Computed values

formula; case; method; remark; C_Q(¹⁷O) [MHz]; asymmetry parameter of the nuclear quadrupole interaction
amorphous InGaZnO4; "O atom (neighbours Ga at 1.88 Å (which has 5 O), Zn at 1.96 Å (4 O), In at 2.18 Å (5 O); 2.68 Å from the defect) at interstitial H (charge -1; as H on metal; nearest metals In at 1.9 Å, In at 1.9 Å, Ga at 2.8 Å, Ga at 2.8 Å and Zn at 3.2 Å)"; r²SCAN; "such values missed their lab check; a learned potential made the glass; usually not the lowest form at this charge; includes a lasting rearrangement of the glass"; 3.51; 0.24